Compound	Symmetry	Case	Functional	Remark	Result	experiment
Ti3Ta3Ge2Si	P-62m	-	LDA	-	volume per atom 15.4 Å³ per atom	-
Ru2Ge	Immm	-	HSE06	-	D(E) averaged from about 0.4 eV below to about 0.4 eV above E_F 0.684 states/eV per atom; frequency of the highest optical mode at Γ in the computed cell 267.0 cm^-1	-
pilsenite (Bi4Te3)	-	-	HSE06	-	enthalpy of formation -0.18 eV per atom	-
HfSi	Cmcm	-	HSE06	doubtful	Fermi velocity averaged over the Fermi surface 5.987 10⁵ m/s	-
La2Se3	Pnma	-	N12	-	volume per atom 27.3 Å³ per atom	-
InAg2Ca	Fm-3m	1.5 GPa	rSCAN	-	D(E) averaged from about 0.2 eV below to about 0.2 eV above E_F 0.414 states/eV per atom; Fermi velocity averaged over the Fermi surface 8.374 10⁵ m/s	-
SiSn	Pmma	+1.2% biaxial strain in the (001) plane	r2SCAN	-	volume per atom 27.3 Å³ per atom	-
Ba2RhVO6	Fm-3m	-	r2SCAN	-	enthalpy of formation -2.47 eV per atom	-
MgZnGeSe4	I-4	-	r2SCAN	-	incompressibility 38 GPa	-
ScZrIn	P63/mmc	-	r2SCAN	-	enthalpy of formation -0.40 eV per atom	-
rhombohedral Al4C3	R-3m	+2% uniaxial strain along [11-20]	r2SCAN	-	c-axis length 24.88 Å; density 2.954 g/cm^3; mean nearest-neighbor separation 1.960 Å; distance from aluminum to the closest atom in its first coordination shell 1.914 Å; longest Al–X distance (X = first-shell neighbor) 2.195 Å; mean transverse strain ε_trans -0.418 %	unstrained Al4C3 (D7_1 type, R-3m): a = 3.33, c = 24.98 Å; unstrained Al4C3 (R-3m): density = 2.99 g/cm³ (theoretical density)
V2BC	Amm2	-	WC	-	volume per atom 8.5 Å³ per atom	-